| Compound | System | Theory | Remark | Result |
|---|---|---|---|---|
| a-SiO₂ (4.1 OH/nm²) | surface O atom (bonded to Si, and to Sn of the adsorbate; 0.4 Å below the adsorbate-free surface's top heavy atom; one of 3 alike) beside the adsorbed product of the step O-H* + (O)2Sn(NMe2)2* → (O)3Sn(NMe2)* + HNMe2 (earlier: Sn(NMe2)4 binds at O-H and loses NMe2 as HNMe2, then the grafted group loses NMe2 as HNMe2 to another O-H), coverage 0.69 × 10¹⁴ cm⁻² | r2SCAN+rVV10 | one small patch, and a learned potential made the glass; the surface is metastable, as it has a lower form; the product may have lower forms | bond length O-Si 1.62 Å; bond length O-Sn (to the adsorbate) 1.98 Å |
| Si(111) surface with each topmost Si atom capped by one OH | surface O atom (bonded to Si, and to Hf of the adsorbate; 0.1 Å below the adsorbate-free surface's top heavy atom) beside the adsorbed product of the step O-H* + HfCl4 → O-HfCl3* + HCl, coverage 0.87 × 10¹⁴ cm⁻² | r2SCAN+rVV10 | an idealized termination; the product may have lower forms | bond length O-Si 1.65 Å; bond length O-Hf (to the adsorbate) 1.96 Å |